DFT results

HSE06+D3 run on Ti13P2S27 in R3 finished: ρ = 3.13 g/cc, energy relative to competing phases = 97 meV per atom